Computed values

Ba2SnGeO6 [R-3m] / r²SCAN / density 6.70 g/cm³ / energy above competing phases 47 meV/atom / cohesive energy 5.26 eV/atom
GeV2S7 [P1] / r2SCAN+rVV10 / density 2.98 g/cm³ / energy above competing phases 56 meV/atom / cohesive energy 4.25 eV/atom / states at Fermi level 0.17 per eV per atom
titanium chromium germanide TiCrGe [P-62m] / GGA-PBEsol / density 6.80 g/cm³ / states at Fermi level 0.86 per eV per atom
hafnium dioxide [P-62m], spin polarization neglected / r²SCAN / density 11.98 g/cm³ / cohesive energy 7.71 eV/atom; vs expt.: HfO2 (phase not stated): cohesive energy = 7.815 eV per atom (heats of formation); HfO2 (tetragonal, P42/nmc): density = 10 g/cm³
YScMnNiIr [C2] / r²SCAN / density 7.98 g/cm³ / energy above competing phases 59 meV/atom / cohesive energy 5.20 eV/atom / states at Fermi level 0.63 per eV per atom
magnesium beryllium silicide Mg2Be9Si2 [I4/mcm] / r²SCAN / density 2.23 g/cm³ / energy above competing phases 254 meV/atom / cohesive energy 3.40 eV/atom / states at Fermi level 0.19 per eV per atom
Y3GeO7 [C222_1] / r²SCAN / density 5.41 g/cm³ / energy above competing phases 92 meV/atom / cohesive energy 6.38 eV/atom
titanium vanadium chromium antimonide TiVCrSb3 [P-6c2] / r²SCAN / density 6.59 g/cm³ / energy above competing phases 19 meV/atom / cohesive energy 3.72 eV/atom / states at Fermi level 0.41 per eV per atom
PaMn2Ge2 [I4/mmm] / r²SCAN / density 9.06 g/cm³ / energy above competing phases -70 meV/atom / cohesive energy 4.55 eV/atom / states at Fermi level 0.54 per eV per atom
scandium germanide Sc3Ge [Cmcm] / r²SCAN / density 3.88 g/cm³ / cohesive energy 4.55 eV/atom / states at Fermi level 0.549 per eV per atom
MgMo2Se7 [P1] / r2SCAN+rVV10 / density 5.56 g/cm³ / energy above competing phases 46 meV/atom / cohesive energy 3.98 eV/atom
lanthanum hafnium cobalt silicide LaHfCoSi [P2_1/m] / r²SCAN / density 8.21 g/cm³ / energy above competing phases 68 meV/atom / cohesive energy 5.49 eV/atom / states at Fermi level 0.52 per eV per atom